DFT-r2SCAN predicts that trigonal BeMnSeTe [P3m1] (lattice parameters set to ZnBeSeTe values) has a net moment of 1.25 μB per atom.

r²SCAN+D4 predicts that phenanthrene (C14H10) (under 4 GPa pressure) has a calculated band gap of 2.64 eV.

DFT-r2SCAN gives cubic Cr5MgS8 [F-43m] a density of states within about 0.4 eV of the Fermi level of 0.285 states/eV per atom, a spin polarisation near the Fermi level of 99.98 % and a largest spin moment on one atom of 3.332 μB.

DFT-PBEsol predicts that Sn3SeTe2 [C2/c] has an energy of formation of -0.33 eV per atom.

DFT-HSE06 gives cubic GaAu2Mg [Fm-3m] (+2.4% biaxial strain parallel to (001)) a calculated band gap of 0.00 eV.

PET-OMAD-S (machine-learned potential) predicts that PtZn8 [I4/mmm] has a shear modulus (Hill average) of 19.70 GPa, a Young's modulus (Hill average) of 55.65 GPa, an elastic constant C11 of 128.0 GPa, an elastic constant C12 of 84.86 GPa, an elastic constant C13 of 102.9 GPa and an elastic constant C33 of 122.5 GPa.

optPBE-vdW predicts that orthorhombic InFe2Y2 [Cmmm] (-0.8% biaxial strain parallel to (010)) has a volume of 20.8 Å³ per atom.

PBEsol+DMFT predicts that L21 SnCo2Nb has a largest lasting moment of a d shell in the paramagnet of 0.597 μB, a largest instantaneous moment of a d shell of 1.706 μB and a mass enhancement of the quasiparticles of 1.937.

LMBJ gives monoclinic MnZrO4 [P21/c] a largest spin moment on one atom of 2.527 μB.

HSEsol predicts that trigonal GaNiKF6 [P312] (uud state) has a net moment of 0.07 μB per atom.

TM gives trigonal RuTa2Hf3N6 [P3m1] a calculated band gap of 0.00 eV.

DFT-r2SCAN gives orthorhombic TaGaCa4O8 [Cmmm] an energy of formation of -3.06 eV per atom.